clean TiN(100), surface Ti atom (bonded to 5 N, and to N of the adsorbate; level with the adsorbate-free surface's top heavy atom; one of 3 alike) beside the adsorbed product of the step Ta(NtBu)(NEt2)3 → Ta(NtBu)(NEt2)2* + NEt2*, at a coverage of 0.86/nm² | PBEsol ΔSCF on r2SCAN+rVV10 geometries (remark: its lab check passed, but had no case like this; the product may have lower forms) | Ti 2p3/2 BE shift from the substrate signal: 0.13 eV
hydroxylated anatase TiO2(001), with 4.7 terminal OH per nm², surface Ti atom (bonded to 4 O, and to O of the adsorbate; 1.6 Å below the adsorbate-free surface's top heavy atom) beside intact adsorbed butanal, coverage 0.78 per nm² | HSE06 ΔSCF on r2SCAN+rVV10 geometries (remark: the real surface's full reconstruction is left out; at best metastable, as a reacted form is lower; a bond of the surface opens; less sure for a transition metal in a compound) | Ti 2p3/2 BE shift from the substrate signal: -0.44 eV
pristine (001) facet of C54-type TiSi2, surface Ti atom (bonded to 7 Si, and to O of the adsorbate; 0.1 Å below the adsorbate-free surface's top heavy atom; one of 2 alike) beside reacted SO2 (split into 2 × O (on Si and Ti) and S (on Si and Ti)), at a coverage of 0.64/nm² | RPBE ΔSCF on r2SCAN+rVV10 geometries (remark: its lab check passed, but had no case like this; the thin slab distorts; the surface is metastable, as it has a lower form; other products may be lower) | Ti 2p3/2 BE shift from the substrate signal: 0.46 eV